DFT results

crystal	case	functional	remark	axial ⁹³Nb hyperfine coupling b (A∥ = a + 2b) [MHz]
baddeleyite-type HfO2	pair made of a niobium substitutional on hafnium and a scandium substitutional on hafnium, charge -1, spin 1/2, about C1 symmetry, nucleus: Nb with 7 O at 1.96 to 2.28 Å, part of the defect and with the most spin	r2SCAN on HSE06 geometries	transition-metal guests' couplings missed their lab check; the orbital term is left out, and may be large; in a test radical the isotropic part was over 25% off the all-electron value	103